DFT results

an O vacancy near the interface of Al2O3 on In0.5Ga0.5As(110), 4.2 Å into the amorphous Al2O3 from interface 2, the lower (110) face of In0.5Ga0.5As against Al2O3, at a site bonded to 3 Al | DFT-r2SCAN (remark: one site in one model; includes a wider rearrangement of the stack; a lower structure may be missing; the same calculation in HSE06 missed its lab check) | Hubbard U of the defect level, U_eff, with q = +1 as the middle charge state: -0.36 eV
interstitial oxygen near the interface between amorphous ZrO2 and the underlying amorphous Al2O3, 1.5 Å into the amorphous Al2O3 from interface 1, bonded to 1 Al + 3 Zr at charge +2, bonded to 3 Al + 1 Zr at charge -2 | TASK (remark: one site in one model; includes a wider rearrangement of the stack; not converged with the cell's size; the same calculation in HSE06 missed its lab check) | Hubbard U of the defect level, U_eff, with q = -1 as the middle charge state: -1.01 eV
interstitial O near the interface of amorphous Al2O3 on amorphous InGaZnO4, 0.9 Å into the amorphous Al2O3 from interface 2, bonded to 2 O at charge +2, bonded to 3 Al at charge -2 | DFT-HSE06 (remark: one site in one model; not converged with the cell's size; this method missed its lab check) | Hubbard U of the defect level, U_eff, with q = -1 as the middle charge state: -0.77 eV
interstitial H near the Si(001)/Si2N2O interface, 1.0 Å into the Si from interface 1, bonded to 1 Si at charge +1, bonded to 1 Si at charge -1 | DFT-HSE06 (remark: one site in one model; includes a wider rearrangement of the stack; its depth differs with its charge; this method missed its lab check) | Hubbard U of the defect level, U_eff, with q = 0 as the middle charge state: -2.38 eV
a-Al2O3/a-Si3N4 interface with a nearby nitrogen vacancy, 1.8 Å into the amorphous Si3N4 from interface 2, at a site bonded to 3 Si | DFT-r2SCAN (remark: one site in one model; the same calculation in HSE06 missed its lab check) | Hubbard U of the defect level, U_eff, with q = +2 as the middle charge state: -0.69 eV | Hubbard U of the defect level, U_eff, with q = +1 as the middle charge state: 2.17 eV | Hubbard U of the defect level, U_eff, with q = 0 as the middle charge state: 0.23 eV
Si vacancy near the interface of SiO2 on the (1-100) face of 4H-SiC, 0.2 Å into the 4H-SiC from interface 2, at a site bonded to 3 C + 1 O | DFT-r2SCAN (remark: one site in one model; the defect moves or rebonds away from this site; a broken-symmetry spin state; the same calculation in HSE06 missed its lab check) | Hubbard U of the defect level, U_eff, with q = 0 as the middle charge state: 0.18 eV | Hubbard U of the defect level, U_eff, with q = -1 as the middle charge state: 0.31 eV
H_i near the Al2SiO5/GaN(0001) interface, 2.4 Å into the GaN from interface 2, the N face, (000-1), of GaN against Al2SiO5, bonded to 1 Ga + 1 N at charge +1, bonded to 2 Ga at charge -1 | DFT-HSE06 (remark: one site in one model; this method missed its lab check) | Hubbard U of the defect level, U_eff, with q = 0 as the middle charge state: -2.74 eV
near-interfacial O vacancy in the Al2O3/GaAs(001) heterostructure (Ga-terminated substrate), 0.1 Å into the amorphous Al2O3 from interface 2, the lower cation-terminated (001) face of GaAs against Al2O3, at a site bonded to 1 Al + 2 Ga | TASK (remark: one site in one model; a lower structure may be missing; the same calculation in HSE06 missed its lab check) | Hubbard U of the defect level, U_eff, with q = +1 as the middle charge state: -0.91 eV